## amorphous SiO2 with 4.1 OH per nm², C atom (in a molecule with no bond to the surface; bonded to 2 H, N and C; one of 4 alike) of intact adsorbed SiH2(NEt2)2, coverage 0.69 per nm²
PBEsol ΔSCF on r2SCAN+rVV10 geometries results
remark: its lab check passed, but had no case like this; one small patch, and a learned potential made the glass; the surface is metastable, as it has a lower form
C 1s core-electron binding energy (CEBE) from the adsorbate-free substrate's vacuum level on a scale anchored to one measured line: 290.97 eV